Calculated properties

- Pt2Mo-type VNi2 [No. 71], (001) facet, 3.8 Å film: r2SCAN meta-GGA (remark: doubtful: it includes the strain energy of another functional's geometry) surface energy 3.00 J/m²
- hcp Zn [P63/mmc], (11-20) surface, 9.2 Å film: PBE+D4 (remark: doubtful: it includes the strain energy of another functional's geometry) surface energy 1.37 J/m²; vs lab value: Zn (hcp, P63/mmc): mean surface energy 0.8 J/m²